## Sb2OS2 (space group C2/m), sheet, 2 layers
rev-vdW-DF2 results
electron affinity (EA): 3.95 eV

## C, F substitutional in a sheet, 1 in 32
hybrid DFT (HSE06) results
remark: doubtful: the step to a band edge, which was taken from another method's bands, may not hold here
electron affinity (EA): 3.03 eV

## Ga4Te2SeS (space group Pm, monoclinic), isolated sheet, 1 layer
HSE06@PBE results
remark: doubtful
electron affinity (EA): 3.83 eV

## pyrite-type CdS2(001) surface, 12.6 Å film
DFT (PBEsol) results
remark: doubtful: the k-points may have missed a band edge, or a crossing of bands
electron affinity (EA): 3.80 eV

## Pt4O4SeS3 (space group P3m1, trigonal), isolated sheet, 1 layer
DFT-LDA results
remark: doubtful
electron affinity (EA): 4.55 eV

## MgZnO2(11-20) surface (space group P3m1, trigonal), 8.2 Å film
DFT (PBEsol) results
electron affinity (EA): 3.65 eV

## wurtzite CdSe (space group P63mc), (11-20) surface, 4.3 Å film
DFT (PBEsol) results
electron affinity (EA): 3.74 eV
observed: CdSe (hexagonal, P63mc): electron affinity = 4.95 eV

## GeSnO4(010) surface (space group Cmmm, orthorhombic), 6.6 Å film
TPSS results
electron affinity (EA): 6.11 eV

## WPBr (space group R3m), sheet, 1 layer
PBE+D3(BJ) results
remark: doubtful
electron affinity (EA): 5.61 eV

## MgZnAsCl (space group P3m1, trigonal), isolated sheet, 1 layer
PBE+D3(BJ) results
remark: doubtful
electron affinity (EA): 2.71 eV

## In2AlAsSb2 (space group Imm2), (010) surface, 13.2 Å film
DFT (PBEsol) results
electron affinity (EA): 4.18 eV

## rock-salt BaO (space group Fm-3m), (001) surface, 11.0 Å film
DFT (PBEsol) results
electron affinity (EA): 0.94 eV
observed: BaO (Fm-3m): electron affinity = 0.57 eV

## Bi3SbTe6 (space group Pm), sheet, 1 layer
rev-vdW-DF2 results
electron affinity (EA): 4.54 eV

## Mg2Zn2STe3 (space group Cm), (010) surface, 6.4 Å film
DFT (PBE) results
electron affinity (EA): 3.46 eV

## PtSSe, sheet
DFT (PBE) results
remark: doubtful
electron affinity (EA): 4.55 eV

## wolframite NiWO4(001) surface, 5.0 Å film
revPBE results
electron affinity (EA): 5.95 eV